r²SCAN+rVV10 predicts that a surface N atom (bonded to 2 H, N and Al; donating 2 H bonds to N; level with the adsorbate-free surface's top heavy atom) beside reacted F2 (split into HF (with H from the slab, with no bond to the surface) and F (on Al)) on (3NH2 + NH3)/AlN(0001) with one adsorbate on each top-layer Al (adsorption density 1.00 nm⁻²) (remark: the slab has an unscreened polarization field; other products may be lower) has a d_min(N–H) of 1.04 angstrom, a d_max(N–H) of 1.06 angstrom, a N-N bond distance of 1.45 angstrom, a nitrogen–aluminum bond length of 1.98 angstrom and a shortest donated H-bond distance d(H···N) of 1.75 angstrom. DFT-HSE06 predicts that the Cl interstitial in diamond-cubic germanium (remark: a lower state may be missing; this method missed its lab check) has a highest stable charge state of 1 e and a lowest stable charge state of 0.00 e.